Compound & Symmetry & System & Theory & Remark & Result \\
\hline
AgCu2PSe4 & I-42m & substitutional Ni on the Cu site (Ni_Cu) & r2SCAN with HSE06 band edges & - & number of unpaired spins in charge state +1 2; number of unpaired spins in charge state 0 1; number of unpaired spins in charge state -1 0.00 \\
w-AlN & - & Si-Si pair (Si_Al–Si_Al) & HSE & - & trap level E_t − E_v (2+/0) 4.82 eV; trap depth E_c − E_t (2+/0) 0.78 eV \\
SrBi2Nb2O9 & Cmc21 & interstitial H & r2SCAN with HSE06 band edges & - & number of unpaired spins in charge state +1 0.00; number of unpaired spins in charge state 0 1 \\
C10H18O4Sn2 & P-1 & (011) surface, ending in 2 H over H (out of H2C2O), C (out of H2C2), C (out of H2C), half a plane of H, SnH2, half a plane of H, H, 2 H (out of H2C), H2C (out of H2C2), HC2O (out of H2C2O), H and HO & r2SCAN+rVV10 & - & position of filled surface states above the valence band edge 0.59 eV; unoccupied surface-state position below the conduction band edge 0.63 eV; direction-averaged surface stress (tensile positive) 0.1 N/m \\
cassiterite (SnO2) & - & Zn-H pair (Zn_Sn–H_i) & HSE & the host may rearrange around Zn_Sn–H_i(+1); the host may rearrange around Zn_Sn(+2) & binding energy (positive means attraction) for Fermi energy at the valence band edge 0.35 eV \\
Cs2Ba3Cu2Sb2S10 & C2/m & substitutional P on the S site (P_S), 8j, frac. coords. 0.06 0.14 0.74 & r2SCAN+rVV10 with HSE06 band edges & - & trap level E_t − E_v (2-/3-) 1.74 eV; trap depth E_c − E_t (2-/3-) 0.67 eV \\
C5H6O6U(011) slab & P2_1/c & outermost layer a half-occupied layer of O, subsurface H, from the bulk band edges & r2SCAN+rVV10 & - & electron affinity (EA) 4.91 eV \\
Ti2RhIrAs2 & Pm & substitutional Se on the As site (Se_As), 1a position with (x, y, z) = (0.37, 0, 0.12) & r2SCAN with HSE06 band edges & further charges may be stable & trap level E_t − E_v (+/0) 1.71 eV; trap depth E_c − E_t (+/0) 0.01 eV \\